First-principles data

Q: What does BEEF-vdW give for CsKMg2F6 in Fm-3m, No. 225 (compare: mixture)?
A: The E_f (BEEF-vdW) is -3.354 eV/atom, the BEEF-vdW ensemble standard deviation of the formation energy is 0.269 eV/atom, the spread in the energy relative to the mixture of competing phases is 28 meV/atom and the ensemble fraction with E < E(competing-phase mixture) is 4 %.

Q: What does BEEF-vdW give for Ta2RuB2 in P4/mbm (compare: unasked)?
A: The E_f (BEEF-vdW) is -0.676 eV/atom and the BEEF-vdW ensemble standard deviation of the formation energy is 0.099 eV/atom.